{"compound": "Ru3Ir intermetallic", "space_group": "P63/mmc", "method": "r2SCAN+rVV10", "volume [Å3/atom]": 13.6}
{"compound": "MgTa4Rh5 intermetallic", "space_group": "P4/mmm", "system": "(1 1 0) surface plane, 8.2 Å thin film", "method": "r²SCAN", "surface energy γ [J m⁻²]": 2.44}
{"compound": "V4WIr5", "space_group": "P4/mmm", "system": "(110) surface, 3.9 Å film", "method": "HISS", "work function [eV]": 4.75}
{"compound": "Ir2In3 intermetallic", "system": "film with its surfaces parallel to the (0001) planes, roughly 11 angstroms thick", "method": "HISS", "density of states N(E) averaged over approximately EF ± 0.2 eV [states/eV per atom]": 0.433}
{"compound": "BaMgPF", "space_group": "P4/nmm", "system": "(1 0 1) surface plane, 7.8 Å thin film", "method": "PBEsol", "ionization potential (IP) [eV]": 4.49}
{"compound": "In3AlGa3P2As5", "space_group": "Cm", "method": "HSE06", "VRH shear modulus G [GPa]": 40.15, "Hill Young's modulus EH [GPa]": 100.9, "E_mix (ref. In3Al4P2As5 and In3Ga4P2As5, both Cm) [meV/atom]": 0.168, "polycrystalline Poisson's ratio ν (Hill average)": 0.256, "calculated Vickers hardness (empirical relation) [GPa]": 6.063, "polycrystalline longitudinal sound velocity [km s⁻¹]": 4.981}
{"compound": "Mg3Zn2In intermetallic", "space_group": "P4/mmm", "system": "(1 1 0) surface plane, 6.9 Å thin film", "method": "r²SCAN", "remark": "doubtful", "density of states N(E) averaged over approximately EF ± 0.2 eV [states/eV per atom]": 0.311}
{"compound": "Mo2Si3C5", "space_group": "Imm2", "method": "HSE06", "density of states N(E) averaged over approximately EF ± 0.2 eV [states/eV per atom]": 0.147}
{"compound": "Fe7PtNi6 intermetallic", "space_group": "P4/mmm", "method": "PBEsol", "density of states N(E) averaged over approximately EF ± 0.4 eV [states/eV per atom]": 0.810, "spin polarization near EF [%]": -34.54, "largest single-site spin moment (m_max) [μB]": 2.650}
{"compound": "CsAg2Br3 (cesium silver bromide)", "space_group": "Cmcm", "system": "S incorporated on the Br sublattice (S_Br) (4-fold site), substitution level 1/12", "method": "LDA", "total spin magnetic moment of the cell [μB]": 0.988, "largest single-site spin moment (m_max) [μB]": 0.386}
{"compound": "Nb5WMo4 intermetallic", "space_group": "P4/mmm", "system": "(1 0 1) surface plane, 9.4 Å thin film", "method": "PBEsol", "calculated band gap [eV]": 0.00}
{"compound": "TaNb2N3", "space_group": "Imm2", "method": "SG4", "density of states N(E) averaged over approximately EF ± 0.4 eV [states/eV per atom]": 0.133}
{"compound": "PtPdSi2 (platinum palladium silicide)", "space_group": "P21/m", "system": "(0 1 0) surface plane, 3.6 Å thin film", "method": "r²SCAN", "work function [eV]": 5.06}
{"compound": "InGaSTe", "space_group": "R3m", "system": "atomically thin sheet, 2L", "method": "r2SCAN+D3(BJ)", "calculated minimum direct energy gap [eV]": 1.360}
{"compound": "Fr2ThAt6", "space_group": "Fm-3m", "system": "I substituting for At, 1 in 24", "method": "SCAN+rVV10", "remark": "doubtful: it includes the strain energy of another functional's geometry", "substitution energy [eV]": -0.39}
{"compound": "KHgTlTe (potassium mercury thallium telluride)", "space_group": "F-43m", "system": "(1 1 0) surface plane, 8.5 Å thin film", "method": "PBEsol", "remark": "doubtful: the cells may differ in a second way, such as a distortion that only some of them made, so their differences needn't come from the stated change", "CBM depth below vacuum [eV]": 3.07}
{"compound": "NiCuAl4 intermetallic", "space_group": "P-3m1", "system": "(10-10) surface plane, 9.8 Å thin film", "method": "HSE03", "work function [eV]": 4.14}
{"compound": "AsNbO4", "space_group": "P-1", "method": "r2SCAN+D3(BJ)-ATM", "E_form [eV/atom]": -2.18}
{"compound": "Ta3Ti2WRu6 intermetallic", "space_group": "Imm2", "method": "r²SCAN", "density of states N(E) averaged over approximately EF ± 0.4 eV [states/eV per atom]": 0.582, "E_mix (ref. Ta5WRu6 and Ti5WRu6, both Immm) [meV/atom]": 30.32}
{"compound": "YCo4Sn2Ge4", "space_group": "I-42m", "system": "(100) surface, 9.8 Å film", "method": "rev-vdW-DF2", "density of states N(E) averaged over approximately EF ± 0.2 eV [states/eV per atom]": 0.659}
{"compound": "CaZrP2 (calcium zirconium phosphide)", "space_group": "R3m", "method": "HSE06", "density of states N(E) averaged over approximately EF ± 0.2 eV [states/eV per atom]": 0.092}
{"compound": "MnFe6Al5 intermetallic", "system": "film with its surfaces parallel to the (010) planes, slab thickness ca. 12 Å, Miller indices {110} in the underlying cubic lattice, Sn substitution at the outermost Al positions", "method": "LDA", "density of states N(E) averaged over approximately EF ± 0.2 eV [states/eV per atom]": 1.052, "spin polarization near EF [%]": -19.50, "largest single-site spin moment (m_max) [μB]": 1.670}
{"compound": "CuNiIrS4 (copper nickel iridium sulfide)", "space_group": "Imma", "system": "neutral antisite Ni on the Ir sublattice (Ni_Ir), 28-atom supercell", "method": "HSEsol", "density of states N(E) averaged over approximately EF ± 0.4 eV [states/eV per atom]": 0.248}
{"compound": "Co6ZrSi4 (cobalt zirconium silicide)", "space_group": "P-6m2", "system": "neutral interstitial H (H_i), 33-atom supercell", "method": "r²SCAN", "density of states N(E) averaged over approximately EF ± 0.4 eV [states/eV per atom]": 0.589}